Simulation summary

Formula, Space group, System, Functional, Remark, Result
NbSi2, "P6222, No. 180", "B at a vacancy trap on the Nb sublattice, nearest neighbors of B: 4 Si", PBEsol on rescaled r²SCAN geometries, not checked against measurements, "ZPE-uncorrected E_bind(B_i–vacancy) with attraction taken as positive 0.46 eV; B–vacancy binding energy (relative to interstitial B, positive for attraction, with r2SCAN ZPE correction) 0.46 eV"
Ti2AlN, P63/mmc, "B trapped at a vacancy of N, B next to 6 Ti", RPBE on rescaled r²SCAN geometries, not checked against measurements, "ZPE-uncorrected E_bind(B_i–vacancy) with attraction taken as positive 2.84 eV; B–vacancy binding energy (relative to interstitial B, positive for attraction, with r2SCAN ZPE correction) 2.79 eV"
Ta4N5, "I4/m, No. 87", "B at a vacancy trap on the Ta sublattice, nearest neighbors of B: 3 N", RPBE on rescaled r²SCAN geometries, not checked against measurements, "ZPE-uncorrected E_bind(B_i–vacancy) with attraction taken as positive 2.13 eV; B–vacancy binding energy (relative to interstitial B, positive for attraction, with r2SCAN ZPE correction) 2.14 eV"
Ti5Si3, "P63/mcm, No. 193", "B at a vacancy trap on the Ti sublattice, lowest-energy Ti site, B with 1 Si and 8 Ti nearest neighbours, one Si shifted onto an Ti site", r²SCAN, not checked against measurements; a site further from the vacancy may bind it more, ZPE-uncorrected E_bind(B_i–vacancy) with attraction taken as positive -1.08 eV; interstitial B–vacancy binding energy including zero-point energy (positive = attractive) -1.05 eV